monoclinic AuCr2GaO4 (No. 12) / PBE (remark: not the ground state) / total magnetic moment per atom: 0.72 μB/atom